First-principles data

Calculations on ZnSnO2 (space group I4mm) with MACE-MPA-0 (machine-learned potential) yield a formation energy per atom of -1.4 eV atom⁻¹.

Calculations on Mg6ZnSe7 (space group R-3m) with MACE-MPA-0 (machine-learned potential) yield a formation energy per atom of -1.1 eV atom⁻¹.

With r2SCAN, we obtain for Sn3Si5 (space group P-43m) (remark: doubtful: it includes the strain energy of another functional's geometry) a formation energy per atom of 0.1 eV atom⁻¹.

With PBE, we obtain for TiWRuCo (space group P4mm) a formation energy per atom of -0.2 eV atom⁻¹.

With PBEsol, we obtain for δ-MoN (space group P63mc) a formation energy per atom of -0.6 eV atom⁻¹. Experiment gives MoN (phase not stated) a formation enthalpy of -70 kJ/mol.

With rSCAN, we obtain for CdHgSSe (space group R3m) (remark: doubtful: it includes the strain energy of another functional's geometry) a formation energy per atom of -0.5 eV atom⁻¹.

Calculations on Pb2Ge5C (space group P3m1) with PBE (remark: doubtful: it includes the strain energy of another functional's geometry) yield a formation energy per atom of 0.6 eV atom⁻¹.

With r2SCAN, we obtain for Mg2PBr (space group P-6m2) a formation energy per atom of -0.9 eV atom⁻¹.

Calculations on WTi3Si4 (space group Pmm2) with PET-OMAD-S (machine-learned potential) yield a formation energy per atom of -0.5 eV atom⁻¹.

Calculations on Ga3PAs2 (space group P3m1) (P3m1 order with 17% unlike pairs) with revPBE yield a formation energy per atom of -0.4 eV atom⁻¹.

Calculations on Fe2PdNi (space group P3m1) with PET-OMat-S (machine-learned potential) yield a formation energy per atom of 0.1 eV atom⁻¹.

Calculations on YSc6AlN8 (space group Pmm2) with revPBE (remark: doubtful: it includes the strain energy of another functional's geometry) yield a formation energy per atom of -1.6 eV atom⁻¹.

Calculations on Cu2SiO3 (space group Cmc2_1) with SevenNet-l3i5 (machine-learned potential) yield a formation energy per atom of -1.5 eV atom⁻¹.

With PET-OMAD-S (machine-learned potential), we obtain for MgZnSeTe (space group R3m) a formation energy per atom of -0.6 eV atom⁻¹.

With PBE, we obtain for SmCoCu4Sn (space group Pnma) a formation energy per atom of -0.2 eV atom⁻¹.

With MACE-MPA-0 (machine-learned potential), we obtain for MAX-phase V2CGe a formation energy per atom of -0.5 eV atom⁻¹.